DFT results

Task: estimate the r2SCAN+D3(BJ) result for neutral antisite selenium on the tellurium sublattice (next to 1 Hf and 2 Ta) in HfTaSe₂Te₂ (space group P1̄, #2) (24-atom cell).
Answer: near-Fermi-level density of states (DOS, window half-width ≈ 0.4 eV) 0.435 states/eV per atom

Q: What does rev-vdW-DF2 give for As substituting for Te in Pt2Se3Te (space group P2/m) (1 in 4)?
A: The near-Fermi-level density of states (DOS, window half-width ≈ 0.4 eV) is 0.261 states/eV per atom.

Q: What does WC give for a neutral single vacancy (site 1 of 2) in dhcp aluminium (36-atom cell)?
A: The near-Fermi-level density of states (DOS, window half-width ≈ 0.4 eV) is 0.380 states/eV per atom.

Task: estimate the WC result for Si substituting for Rh in CsCl-type RhIn (space group Pm-3m) (1 in 16).
Answer: near-Fermi-level density of states (DOS, window half-width ≈ 0.4 eV) 0.493 states/eV per atom

Task: estimate the WC result for Bi substituting for Mo in MoP (space group P3m1) (1 in 18).
Answer: near-Fermi-level density of states (DOS, window half-width ≈ 0.4 eV) 0.421 states/eV per atom

Task: estimate the HISS result for a neutral B interstitial in Rh8Pd (space group I4/mmm) (27-atom cell).
Answer: near-Fermi-level density of states (DOS, window half-width ≈ 0.4 eV) 0.872 states/eV per atom

Q: What does DFT-r2SCAN give for neutral interstitial hydrogen in Ag₈Ga (space group I4/mmm, #139) (27-atom cell)?
A: The near-Fermi-level density of states (DOS, window half-width ≈ 0.4 eV) is 0.246 states/eV per atom.

Task: estimate the vdW-DF2 result for Y₃ScPt₁₂ (space group P4/mmm, #123).
Answer: near-Fermi-level density of states (DOS, window half-width ≈ 0.4 eV) 0.649 states/eV per atom

Q: What does DFT-HSE06 give for Zr substituting for Ca in SrCaSi4 (space group I-4m2) (1 in 5)?
A: The near-Fermi-level density of states (DOS, window half-width ≈ 0.4 eV) is 0.243 states/eV per atom.

Q: What does TM give for ordered Sn₀.₁Si₀.₄Ge₀.₅ (space group R3m, #160)?
A: The near-Fermi-level density of states (DOS, window half-width ≈ 0.4 eV) is 0.083 states/eV per atom.

Task: estimate the DFT-r2SCAN result for Ti₆CoSb₂ (space group P6̄2m, #189).
Answer: near-Fermi-level density of states (DOS, window half-width ≈ 0.4 eV) 0.923 states/eV per atom

Task: estimate the r2SCAN+SOC result for Zr substituting for Ca in CaYAuSn (space group F-43m) (12.5% Zr).
Answer: near-Fermi-level density of states (DOS, window half-width ≈ 0.4 eV) 0.409 states/eV per atom

Task: estimate the r2SCAN+rVV10+SOC result for a substitutional aluminum impurity at the indium site in Hf₂Nb₂In (space group I4/mmm, #139) (1 in 5).
Answer: near-Fermi-level density of states (DOS, window half-width ≈ 0.4 eV) 0.852 states/eV per atom

Task: estimate the DFT (LDA) result for a neutral carbon monovacancy (site 1 of 2) in V₈GaC₄ (space group P1̄, #2) (26-atom cell).
Answer: near-Fermi-level density of states (DOS, window half-width ≈ 0.4 eV) 0.812 states/eV per atom

Q: What does DFT-HSE06 give for La₂Pd₄BiSb₃ (space group P4̄m2, #115)?
A: The near-Fermi-level density of states (DOS, window half-width ≈ 0.4 eV) is 0.330 states/eV per atom.

Task: estimate the HISS result for a neutral tantalum monovacancy (next to 10 Ir and 2 Ta) in Ta₃Ir₅ (space group Cmmm, #65) (32-atom cell).
Answer: near-Fermi-level density of states (DOS, window half-width ≈ 0.4 eV) 0.363 states/eV per atom

Task: estimate the DFT-HSE06 result for a neutral Cu-on-Sn antisite (site 2 of 2) in Pd12CuSn3 (space group P4/mmm) (32-atom cell).
Answer: near-Fermi-level density of states (DOS, window half-width ≈ 0.4 eV) 0.478 states/eV per atom

Task: estimate the DFT-PBEsol result for Pb₂HfNbO₆ (space group Fm3̄m, #225).
Answer: near-Fermi-level density of states (DOS, window half-width ≈ 0.4 eV) 0.369 states/eV per atom and highest Γ-point phonon frequency of the simulation cell 801.1 cm⁻¹

Q: What does r2SCAN+D3(BJ)-ATM give for Ta4WC2N3 (space group Cm)?
A: The near-Fermi-level density of states (DOS, window half-width ≈ 0.4 eV) is 0.317 states/eV per atom.

Task: estimate the r2SCAN+SOC result for Li substituting for Rh in Nb3Rh (space group Pm-3n) (1 in 8).
Answer: near-Fermi-level density of states (DOS, window half-width ≈ 0.4 eV) 0.833 states/eV per atom

Q: What does SCAN+rVV10 give for Cu₂BiF₈ (space group C2/m, #12)?
A: The near-Fermi-level density of states (DOS, window half-width ≈ 0.4 eV) is 0.174 states/eV per atom, the spin polarization P close to the Fermi level is -42.82 % and the maximum local spin moment is 0.984 μB.

Q: What does MS2 give for Sr3Al2Sn4 (space group C2/m)?
A: The near-Fermi-level density of states (DOS, window half-width ≈ 0.4 eV) is 0.201 states/eV per atom.

Task: estimate the DFT-HSE06 result for a substitutional hafnium impurity at the neptunium site in C15 NpIr₂ (1 in 8).
Answer: near-Fermi-level density of states (DOS, window half-width ≈ 0.4 eV) 0.645 states/eV per atom, spin polarization P close to the Fermi level 13.77 %, net spin magnetisation per cell 23.94 μB and maximum local spin moment 3.559 μB

Task: estimate the r2SCAN+rVV10 result for Al substituting for W (site 1 of 2) in NbW2MoTe8 (space group P3m1) (1 in 6).
Answer: near-Fermi-level density of states (DOS, window half-width ≈ 0.4 eV) 0.482 states/eV per atom

Task: estimate the DFT-r2SCAN result for neutral antisite tungsten on the molybdenum sublattice in ordered W₀.₈Mo₀.₂ (space group I4/m, #87) (25-atom cell).
Answer: near-Fermi-level density of states (DOS, window half-width ≈ 0.4 eV) 0.469 states/eV per atom

Task: estimate the DFT-r2SCAN result for a substitutional nickel impurity at the silver site (6-fold site) in MgLaAg (space group P6̄2m, #189) (1 in 9).
Answer: near-Fermi-level density of states (DOS, window half-width ≈ 0.4 eV) 0.912 states/eV per atom

Task: estimate the DFT-PBEsol result for a neutral Si vacancy (next to 1 Ge and 3 Sn) in Si4GeSn3 (space group R3) (32-atom cell).
Answer: near-Fermi-level density of states (DOS, window half-width ≈ 0.4 eV) 0.333 states/eV per atom

Task: estimate the optB86b-vdW result for Hf₂Zr₆AsP₇ (space group P4/mmm, #123) (far pair).
Answer: near-Fermi-level density of states (DOS, window half-width ≈ 0.4 eV) 0.457 states/eV per atom

Task: estimate the DFT-HSE06 result for a substitutional copper impurity at the silver site (site 3 of 3) in ZrAg₅ (space group P4/mmm, #123) (1 in 20).
Answer: near-Fermi-level density of states (DOS, window half-width ≈ 0.4 eV) 0.446 states/eV per atom

Task: estimate the DFT-PBEsol result for a neutral copper monovacancy (14-fold site) in Ti₄TaRu₃Cu₂ (space group Cm, #8) (30-atom cell).
Answer: near-Fermi-level density of states (DOS, window half-width ≈ 0.4 eV) 0.717 states/eV per atom

Q: What does DFT-r2SCAN give for Ca2Pd2Si (space group Fdd2)?
A: The near-Fermi-level density of states (DOS, window half-width ≈ 0.4 eV) is 0.373 states/eV per atom.

Q: What does DFT-HSE06 give for YPdAs (space group P4/nmm)?
A: The near-Fermi-level density of states (DOS, window half-width ≈ 0.4 eV) is 0.056 states/eV per atom.